First-principles data

1. polar o-phase (Pca21) ZrO2 containing uncompensated O vacancies at a site concentration of 3.12%, single-domain (001)-oriented film, -2% biaxial strain, Zr32O62 supercell, axis 1 along the long axis, axis 3 along the polarization referenced to fluorite: DFT (PBEsol) (remark: not checked against measurements) C44 84 GPa, C55 95 GPa, C66 138 GPa
2. O-precovered Ru(0001) (0.25 ML, hcp sites, 2×2), Cl atom (bonded to 3 Ru of the surface) of reacted ClF3 (split into Cl (on Ru) and 3 × F (on Ru)), surface concentration Γ = 0.99 nm⁻²: r2SCAN on r2SCAN+rVV10 geometries (remark: other products may be lower) Cl Bader charge (ground state) -0.29 e, net Bader charge of the core-ionized chlorine atom, core-hole charge included 0.07 e, ΔN_Bader of the adsorbate (core-hole state minus ground state, overestimates charge transfer) 0.69
3. wurtzite AlN, Hf atom occupying an Al lattice site (HfAl): r2SCAN with HSE06 band edges (remark: a further charge may be stable; this method missed its lab check) highest stable defect charge state 1 e, lowest stable net charge 0.00 e
4. Ni-Al compound NiAl (Pm-3m, No. 221), vacancy-mediated Ag diffusion, replacing aluminum, paired with a vacancy on the Al sublattice, rich limits from elemental solids or vacancy formation energy falling to zero, secondary compounds ignored: r2SCAN meta-GGA (remark: this method missed its lab check; diffusion in real samples may be far faster) E_a for diffusion, equilibrium c_v, Ni-rich 3.00 eV, E_a for diffusion, equilibrium c_v, Al-rich 4.06 eV
5. adsorbate-free Si(100) with buckled Si-Si dimers in a p(2×2) arrangement, S atom (bonded to 4 F, and to 2 Si of the surface) of intact adsorbed SF4, surface concentration Γ = 0.85 nm⁻²: r2SCAN ΔSCF on r2SCAN+rVV10 geometries (remark: not checked against measurements; at best metastable, as a reacted form is lower; less sure, as electrons probably drifted into a level that the hole pulls down) S 2p3/2 XPS peak shift in binding energy, referenced to S with 4 bonded F neighbours in SF4 vapour -5.20 eV, S 2p3/2 BE shift due to final-state effects, referenced to S with 4 bonded F neighbors in SF4 vapor -4.07 eV
6. gas-phase reaction Ru(iPr-fmd)2 → Ru(iPr-fmd) + iPr-fmd, iPr-fmd: N,N'-diisopropylformamidinato: a collision-limit estimate on ωB97M-V//PBE0-D3(BJ) (remark: not checked against measurements; a ground state's spin is unsure) upper limit of log10 k∞ (k∞ in s⁻¹) at 200 °C -24.8, upper limit of log10 k∞ (k∞ in s⁻¹) at 300 °C -16.6, upper limit of log10 k∞ (k∞ in s⁻¹) at 400 °C -10.9
7. Al2O3-on-SiO2 dielectric stack on the (001) surface of silicon, Al atom (bonded to 4 O at 1.74 to 1.80 Å; 4.5 Å into the amorphous Al2O3 from the SiO2/Al2O3 interface nearest the channel's lower face) in a stack: HSE06 hybrid DFT (remark: one small model of the interface) ground-state IAO charge of Al 1.34 e
8. (2×1)-reconstructed Si0.5Ge0.5(100) surface with every dimer atom capped by a single Cl, recoil ejection of GeCl from the surface, kick 25° from the outward normal at a random open azimuth to the group GeCl as a whole, which has 2 Ge-Ge and 1 Ge-Si bonds to the surface and whose Ge lies 2.05 Å below the highest atom, 1.22 nm² cell at 0 K, one trajectory after a recoil of 7.157 eV: r2SCAN molecular dynamics m(GeCl) within the atomic spheres at t = 184.56 fs 0.24 μB, m(GeCl) within the atomic spheres at t = 228.28 fs 0.29 μB, m(GeCl) within the atomic spheres at t = 272 fs 0.30 μB, m(GeCl) within the atomic spheres at t = 315.72 fs 0.35 μB
9. m-HfO2, Bi atom occupying a Hf lattice site (BiHf), total magnetic moment 1 μB for q = 0 and 0 μB for q = -1: r2SCAN meta-GGA (remark: one charge is never the lowest (negative U); the host also self-traps holes; such energies were too low in their lab check) vertical luminescence energy for valence-band hole capture, initial defect charge -1 0.55 eV, Franck-Condon photoionization energy for hole release from charge 0 2.17 eV
10. wurtzite-structure AlN alloyed with In at 25% cation-site occupancy, In atoms filling entire columns along c, σ = 0, Al36In12N48 supercell: HSE06 hybrid DFT longitudinal wave velocity along the c axis at constant electric displacement 8.98 km s⁻¹
11. gas-phase reaction GeCl3(iPr-amd) → GeCl3 + iPr-amd, iPr-amd: N,N'-diisopropylacetamidinato: a collision-limit estimate on r2SCAN-D4//PBE0-D3(BJ) (remark: not checked against measurements) upper limit of log10 k∞ (k∞ in s⁻¹) at 200 °C -11.2, upper limit of log10 k∞ (k∞ in s⁻¹) at 300 °C -5.6, upper limit of log10 k∞ (k∞ in s⁻¹) at 400 °C -1.7
12. CH2N on the mixed nitrogen/titanium-terminated TiN (100) surface: rev-vdW-DF2 Bader net charge Q_ads -0.56 e, ΔΦ (after minus before adsorption) at one adsorbate per 1.07 nm² 0.19 eV, harmonic ν_max of the adsorbate 2861 cm-1
13. Ir5 cluster adsorbed on clean GaN(10-10), most stable three-dimensional or standing geometry: r2SCAN+rVV10 shortest Ir-Ir distance in the cluster 2.36 Å, nearest-neighbour distance to surface N 2.08 Å, sum of the Bader charges of the cluster atoms -0.10 e, sum of the Hirshfeld spin moments of the cluster atoms 3.0 μB, energy to detach the cluster from the support with its shape held frozen (positive if bound) 9.56 eV
14. gaseous Mo(OMe)4, name: tetramethoxomolybdenum: r2SCAN-D4//ωB97X-D3(BJ) (remark: a ground state's spin is unsure) relative electronic energy of the triplet (singlet = 0) -0.03 eV
15. Al adatom on a freestanding 2H-MoS2 monolayer: r2SCAN+rVV10+SOC (remark: depends on the cell's size; a carrier spreads over the cell; such values missed their lab check) (+/0) donor level above the valence band 1.30 eV, (+/0) donor level below the conduction band 0.43 eV, position of the +1/0 defect transition level relative to E_vac -4.83 eV
16. Cp adsorbed on Mo(111): RPBE//rev-vdW-DF2 (remark: the same calculation in rev-vdW-DF2 missed its lab check) reaction energy of formation from gaseous CH4 and gaseous H2 5.16 eV